First-principles data

With r2SCAN, we obtain for ScIn3S6 (R3, no. 146) a shear elastic modulus of 30 GPa and a modulus of elasticity in tension of 80 GPa.
Calculations on the (100) surface of Pt3Bi2S2 (I213) with r2SCAN yield a surface formation energy of 0.65 J m⁻².
Calculations on Ag3PS4(010) surface (Pmn2_1, no. 31) with r2SCAN+rVV10 yield a surface formation energy of 0.32 J m⁻².
With r2SCAN+rVV10, we obtain for C5H3NI2 (Fmm2, no. 42) a ΔEf of 0.14 eV per atom.